At the DFT (PBEsol) level, the (100) surface of monoclinic Hf2 N6 Y1 Zr3 [C2/m] (film 6.9 angstroms in thickness) shows a WF of 2.5 eV. At the HSE06 hybrid DFT level, the (11$\bar{2}$0) surface of trigonal C1 Hf1 Sb1 Zr1 [P$\bar{3}$m1] (film 6.8 angstroms in thickness) shows a WF of 3.8 eV. At the r2SCAN meta-GGA level, the (100) surface of ScCoBN [P4/nmm] (4.9 Å film) shows a WF of 4.1 eV. At the r2SCAN meta-GGA level, the (001) surface of tetragonal Co1 Ni4 [I4/m] (film 3.5 angstroms in thickness) shows a WF of 4.9 eV. According to rev-vdW-DF2, the (101) surface of tetragonal Ge3 Nb4 Ta1 [I4/mcm] (film 9.1 angstroms in thickness) has a WF of 4.4 eV. According to PBEsol+D3(BJ), the (101) surface of tetragonal Sb2 Sr2 Te1 [I4/mmm] (film 16.6 angstroms in thickness) has a WF of 2.7 eV. According to HSE06 hybrid DFT, the (010) surface of orthorhombic Al1 Ba1 Cu2 [Pmmn] (film 13.9 angstroms in thickness) has a WF of 3.3 eV. According to HSE06 hybrid DFT, the (0001) surface of rhombohedral Au2 In2 Ni3 [R$\bar{3}$m] (film 13.3 angstroms in thickness) (remark: doubtful) has a WF of 4.3 eV. At the r2SCAN meta-GGA level, the (100) surface of tetragonal TaNi$_3$ (film 3.6 angstroms in thickness) shows a WF of 4.6 eV. At the r2SCAN meta-GGA level, a (100) surface slab of Ge1 Zr2 (ca. 10 Å thick, outermost zirconium exchanged for scandium) shows a WF of 3.4 eV. According to r2SCAN meta-GGA, the (100) surface of tetragonal Ga2 Mg1 Sr1 Zn1 [I$\bar{4}$m2] (film 8.7 angstroms in thickness) has a WF of 3.5 eV. According to r2SCAN meta-GGA, a free-standing 2D crystal of monoclinic Re1 S4 Zr1 [C2/m] (1 layer thick) has a WF of 5.8 eV. According to r2SCAN meta-GGA, the (100) surface of Ba3Sn2 [P43212] (9.8 Å film) has a WF of 2.6 eV. At the r²SCAN+rVV10+SOC level, the (110) surface of cubic Hf1 Rh1 Ru1 Zr1 [F$\bar{4}$3m] (film 6.9 angstroms in thickness) shows a WF of 4.3 eV. According to MS1, the (100) surface of YNbSn [P4/nmm] (10.4 Å film) has a WF of 3.7 eV. At the DFT (PBEsol) level, the (001) surface of orthorhombic Mo6 Nb5 Ta1 [Immm] (film 6.8 angstroms in thickness) shows a WF of 4.7 eV. At the HSE06 hybrid DFT level, the (100) surface of tetragonal Al2 Pt1 Si1 Sr1 [I4mm] (film 12.6 angstroms in thickness) shows a WF of 3.9 eV. According to DFT-LDA, the (100) surface of tetragonal Cu1 Ti1 Zr1 [P4/nmm] (film 7.6 angstroms in thickness) has a WF of 3.8 eV. At the HISS level, the (110) surface of orthorhombic Ru1 Ti2 [Cmcm] (film 8.9 angstroms in thickness) shows a WF of 3.2 eV. According to r2SCAN meta-GGA, the (101) surface of tetragonal Ag1 Sn4 [P4/nbm] (film 4.4 angstroms in thickness) has a WF of 4.3 eV. At the r2SCAN meta-GGA level, the (110) surface of tetragonal Pt5 Ru1 [P4/mmm] (film 3.9 angstroms in thickness) shows a WF of 5.7 eV. According to r2SCAN meta-GGA, a (001) surface slab of In4 La1 Ru1 (slab thickness of about 15 Å, indexed in the ordered cell, In atoms nearest the surface replaced with Ga) has a WF of 3.2 eV. At the DFT (PBEsol) level, the (10-10) surface of Ti2Ni3Cu3 [R32] (7.8 Å film) shows a WF of 4.4 eV. At the GAM level, the (0001) surface of V3Zn3Al [P63/m] (10.9 Å film) shows a WF of 4.3 eV.